Calculated properties

| Crystal | System | Theory | Remark | E<sub>B</sub>(Zn 2p) − ⟨E<sub>B</sub>(Zn 2p, defect-free film)⟩ [eV] |
|---|---|---|---|---|
| indium zinc oxide (amorphous, 2 In per 1 Zn) | Zn atom (with a share of the trapped electrons; neighbours O at 2.01, 2.04 and 2.09 Å; nearest metal In at 2.84 Å; 1.75 Å from the defect) at an O vacancy holding one H (charge -1; as H on metal; the missing O was bonded to 2 In and 2 Zn; nearest metals Zn at 1.8 Å, In at 1.8 Å, Zn at 2.3 Å, In at 2.3 Å and Zn at 3.3 Å) | LAK ΔSCF on r²SCAN geometries | not checked against measurements; a learned potential made the glass; the structure isn't a minimum in HSE06; it may ionize in a larger cell; metals trap two of the electrons, and in HSE06 such forms are almost never as stable as charge +1; without the cell's charged background, about 0.2 eV higher per unit of positive charge | -0.20 |
| amorphous Ga-Zn oxide (Ga:Zn = 1:5) | Zn atom (neighbours O at 1.90, 1.92 and 1.92 Å; nearest metal Zn at 3.12 Å; 2.57 Å from the defect) at an O vacancy (charge +2; the missing O was bonded to 1 Ga and 3 Zn; nearest metals Zn at 2.0 Å, Zn at 2.4 Å, Zn at 2.6 Å, Ga at 2.6 Å and Zn at 3.0 Å) | HSE06 ΔSCF on r²SCAN geometries | not checked against measurements; a learned potential made the glass; without the cell's charged background, about 0.2 eV higher per unit of positive charge | 0.80 |